Simulation summary

At the r2SCAN level, perovskite calcium hafnate shows a rigidity modulus of 101 GPa and a Young's modulus E of 253 GPa.
At the r2SCAN level, Mn2Pt2SbSe (P-4m2) shows a density ρ of 9.91 g/cm3, a formation energy with respect to competing phases of 225 meV per atom, a cohesive energy of 4.31 eV per atom and a density of states at the Fermi level of 0.20 per eV per atom.
According to r2SCAN, the (021) facet of Nb<sub>3</sub>N (Pnma) has a surface formation energy of 2.66 J m-2.
According to r2SCAN+rVV10, Ba2LuGa3O8 (P4/mmm) has an atomic volume of 12.6 Å³/atom.
At the r2SCAN level, Sr<sub>2</sub>PtH<sub>2</sub> (Pnma) (without spin polarization) shows a density ρ of 5.97 g/cm3 and a cohesive energy of 3.40 eV per atom.
At the r2SCAN+rVV10 level, CsSc<sub>3</sub>S<sub>4</sub> (R-3m) shows a rigidity modulus of 41 GPa and a Young's modulus E of 104 GPa.
According to r2SCAN, Cu<sub>3</sub>PSe<sub>2</sub>S<sub>2</sub> (P-42<sub>1</sub>m) has an atomic volume of 18.8 Å³/atom.
According to vdW-DF-cx, Ta<sub>2</sub>ReAu<sub>2</sub> (I4/mmm) has a magnetic moment of 0.00 μB per atom.
According to HSE06, tantala (Pmmn) has a theoretical band-gap energy of 3.85 eV. In the lab, Ta2O5 (phase not stated) shows a band gap of 4.0 eV.
At the r2SCAN+rVV10 level, Ca<sub>4</sub>SnAs<sub>4</sub> (P2<sub>1</sub>) shows a magnetic moment of 0.00 μB per atom.
According to HSE06, BiSeCl (Pnma) has a theoretical band-gap energy of 2.41 eV.
At the LDA level, the (101) facet of AuAl (Pnma) shows a work function Φ of 5.01 eV.
According to HSE06, GaSnF<sub>7</sub> (Imma) has a theoretical smallest valence-to-conduction band separation at the same k-point of 6.71 eV.
According to r2SCAN, the (110) facet of CdZn<sub>3</sub>O<sub>4</sub> (Pmn2<sub>1</sub>) has a surface formation energy of 1.07 J m-2.
According to r2SCAN+rVV10, Sn<sub>3</sub>SiS<sub>8</sub> (C2/m) has a density ρ of 3.87 g/cm3, a formation energy with respect to competing phases of 31 meV per atom and a cohesive energy of 3.87 eV per atom.
At the r2SCANh level, Y16PdGa15O48 (P-1) shows an atomic volume of 11.0 Å³/atom.